Calculated properties

Compound & Symmetry & Case & Theory & Remark & ω$_{max}$(Γ) [cm-1] \\
\hline
KLiSnS$_{2}$ & No. 12 & external pressure of 2 GPa & DFT-PBEsol & without LO-TO splitting & 479 \\
BSi$_{2}$P & No. 122 & external pressure of 8 GPa & DFT-PBEsol & without LO-TO splitting & 821 \\
CaCdOS & No. 186 & in the CaCdOSe lattice & DFT-PBEsol & without LO-TO splitting & 504 \\
TiAl2 & Cmmm & +4.5% shear strain between [100] and [001] & MACE-MPA-0 (machine-learned potential) & without LO-TO splitting & 357 \\
MgSc2Ta & Cmmm & - & DFT-HSE06 & without LO-TO splitting & 204 \\
Ba$_{2}$CoIn & No. 160 & - & PET-OMat-S (machine-learned potential) & without LO-TO splitting & 162 \\
SSeSn4Te2 & R3m & cell parameters taken from Pb4SSeTe2 & DFT-PBEsol & without LO-TO splitting & 177 \\
CF$_{5}$NS$_{2}$ & No. 2 & external pressure of 3 GPa & rVV10 & without LO-TO splitting & 1885 \\